DFT results

With DFT (PBEsol), we obtain for the (11-20) facet of rhombohedral TiIr2RhAl4 (space group R-3m) (10.7 Å film) (remark: not the ground state) a surface energy of 1.74 J/m2. Calculations on orthorhombic Cu5AlZnGa (space group Fmm2) with r2SCAN meta-GGA yield a density of states within about 0.4 eV of the Fermi energy of 0.213 states/eV per atom. With r2SCAN50, we obtain for double perovskite LiLa2MoO6 a calculated occupied-unoccupied gap of 5.208 eV and a maximum local spin moment of 0.608 Bohr magnetons. Calculations on orthorhombic KTaO3 (space group Amm2) with r2SCAN meta-GGA yield an average electron effective mass of 0.42 m_e. Measurements on KTaO3 (perovskite, Pm-3m) find an electron mass of 0.8 m_e (density-of-states, Seebeck coefficient). Calculations on neutral interstitial Zn (Zn_i) in trigonal ordered Cd0.25Zn0.75S0.625Se0.375 (space group P3m1) (48-atom cell) with DFT (PBEsol) (remark: doubtful: the cells may differ in a second way, such as a distortion that only some of them made, so their differences needn't come from the stated change) yield a calculated max. energy gap near E_F of 0.738 eV and a calculated occupied-unoccupied gap of 0.000 eV. With TASK, we obtain for a neutral In vacancy (VIn) in orthorhombic SrCa2In2Ge (space group Cmcm) (36-atom cell) a density of states within about 0.4 eV of the Fermi energy of 0.369 states/eV per atom. Calculations on Cd2HgZnS4 (space group I-42m) with HSE06 hybrid DFT yield an average electron effective mass of 0.15 m_e. Calculations on a neutral C interstitial defect (C_i) in tetragonal Ag9Al2Sn (space group P4/mmm) (24-atom cell) with r2SCAN meta-GGA yield a maximum host-atom displacement Δr_max of 0.280 Å. With r2SCAN+rVV10, we obtain for Pt at the Hg position (PtHg) in stannite Cu2HgGeS4 (space group I-42m) (1 in 4) a substitutional energy of 0.84 eV. Calculations on a neutral Fe-on-Si antisite (FeSi) (next to 1 Fe and 2 Si) in monoclinic Fe2Hf3Si4 (space group C2/m) (36-atom cell, from the pure elements) with HSE06 hybrid DFT (remark: doubtful: it includes the strain energy of another functional's geometry) yield a formation energy E_f of -0.69 eV. With r2SCAN+D3(BJ), we obtain for monoclinic ordered HfSe1.2Te0.8 (space group Cm) an atomic volume of 28.0 Å^3/atom. Calculations on the (110) facet of cubic CaYIr (space group F-43m) (16.6 Å film) with DFT (PBEsol) yield a work function Φ of 3.08 eV. Calculations on the (001) surface of Au12Ge (space group Im-3) (3.8 Å film) with HSE06 hybrid DFT (remark: doubtful) yield a density of states within about 0.2 eV of the Fermi energy of 0.336 states/eV per atom. With HSE06@PBE, we obtain for the (100) surface of Cd6S5Te (space group C2) (12.6 Å film) an E_vac − E_VBM of 6.26 eV. Calculations on Sn at the Zn position (SnZn) (8-fold site) in tetragonal Au5AgZn4 (space group P4/mmm) (1 in 16) with DFT (PBEsol) yield a density of states within about 0.4 eV of the Fermi energy of 0.263 states/eV per atom. Calculations on a two-dimensional structure of 16H polytype of CdI2 (space group P63mc) (2 layers) with rev-vdW-DF2 yield an E_vac − E_VBM of 6.48 eV. With DFT (PBEsol), we obtain for orthorhombic TaNi3Pd3Al (space group Fmm2) a ΔE_f of -0.49 eV atom⁻¹. With DFT (PBEsol), we obtain for rhombohedral CaBi2RuO6 (space group R3) a density of states within about 0.4 eV of the Fermi energy of 0.366 states/eV per atom, a spin polarisation in the vicinity of the Fermi level of -68.73 % and a maximum local spin moment of 1.135 Bohr magnetons. With DFT (PBEsol), we obtain for the (100) facet of tetragonal FrAuI2Cl (space group I4/mmm) (12.2 Å film) an E_vac − E_VBM of 5.81 eV. Calculations on Cr at the Al position (CrAl) in cubic double perovskite Sr2AlNbO6 (1 in 4) with DFT (PBEsol) yield a substitutional energy of 2.67 eV. Calculations on the (100) surface of Co2Pt (space group C2/m) (15.4 Å film) with BLYP yield a density of states within about 0.2 eV of the Fermi energy of 1.171 states/eV per atom, a spin polarisation in the vicinity of the Fermi level of -67.35 % and a maximum local spin moment of 1.930 Bohr magnetons. Calculations on the (11-20) surface of CoAu3Al6 (space group P3m1) (4.2 Å film) with HSE06 hybrid DFT yield a density of states within about 0.2 eV of the Fermi energy of 0.352 states/eV per atom. With HSE12s, we obtain for In at the Ge position (InGe) in tetragonal BaMgAgGe2 (space group I-4m2) (1 in 18) a density of states within about 0.4 eV of the Fermi energy of 0.243 states/eV per atom. With r2SCAN meta-GGA, we obtain for orthorhombic SrSnCdSb2 (space group Cmc21) a ΔE_f of -0.49 eV atom⁻¹.